First-principles data

compound; system; theory; remark; result
atomic Cl adsorbed on Si-terminated tetragonal MoSi2(112) precovered with 4.8 Cl per nm²; periodic surface cell of 1.24 square nanometres; optB88-vdW//rev-vdW-DF2; "the same calculation in rev-vdW-DF2 missed its lab check on clean surfaces; the surface itself rearranges; the layer rearranges into a higher form than its reference, and a lower one may exist"; "adsorption energy (negative if bound) -3.21 eV; change in adsorption energy from the clean surface (positive if weaker) 0.56 eV"
Ti(N(CH3)2)4 adsorbed on Si-terminated C54-TiSi2(111) precovered with 8.8 Cl per nm²; periodic surface cell of 1.82 square nanometres; rev-vdW-DF2; "this method missed its lab check on clean surfaces; the surface itself rearranges; an adsorbed state may be short-lived; only a state on top of the layer, and a chemisorbed one may have been missed; may include a further rebuilding of the surface"; adsorption energy (negative if bound) -0.76 eV
ZrCl4 adsorbed on chlorinated rutile TiO2(110), with 2.6 terminal Cl and 2.6 bridging Cl per nm²; coverage 0.87 per nm², intact; rev-vdW-DF2//r2SCAN+rVV10; "not checked against measurements; depends on the slab's thickness"; adsorption energy (negative if bound) -0.85 eV
GeH4-adsorbed hydroxylated m-ZrO2 (-111) surface, 4.5 bridging OH groups/nm²; coverage 0.75 × 10¹⁴ cm⁻², molecular state; rev-vdW-DF2//r2SCAN+rVV10; not checked against measurements; adsorption energy (negative if bound) -0.33 eV